Within DFT-PBEsol, Ti3Pt (Pm-3n) (+2% biaxial strain in the (111) plane) is found to have a N(E) within ~0.2 eV of E_F of 1.219 states/eV per atom, an E_strain of 8.063 meV atom⁻¹ and a half-trace of the in-plane stress tensor (compression negative) of 4.212 GPa.

Within DFT-PBEsol, orthorhombic HfCoZn (Cmcm) (remark: without LO-TO splitting) is found to have a maximum zone-center phonon frequency (no LO-TO splitting) of 270 1/cm.

tetragonal Al3NP2 (P-4m2) was studied in DFT-PBEsol, where its formation energy from the elements equals -0.7 eV atom⁻¹.

MgHfIr2 (Fm-3m) (on the lattice of MgTiIr2) was studied in LAK, where its N(E) within ~0.2 eV of E_F equals 0.032 states/eV per atom.

HgNi (Pm-3m) (-2.25% biaxial strain in the (001) plane) was studied in PET-MAD-S 1.6 (machine-learned potential), where its E_strain equals 0.805 meV atom⁻¹ and its half-trace of the in-plane stress tensor (compression negative) equals -0.360 GPa.

Within hybrid DFT (HSE06), tetragonal CaCoGeSi2 (I4mm) is found to have a formation energy from the elements of -0.3 eV atom⁻¹.

trigonal Pd2Ga3 (P-3m1) was studied in hybrid DFT (HSE06), where its N(E) within ~0.2 eV of E_F equals 0.238 states/eV per atom.

Al4NSb3 (I-42m) (+4.5% uniaxial strain along [110]) was studied in DFT-PBEsol (remark: without LO-TO splitting), where its maximum zone-center phonon frequency (no LO-TO splitting) equals 553 1/cm.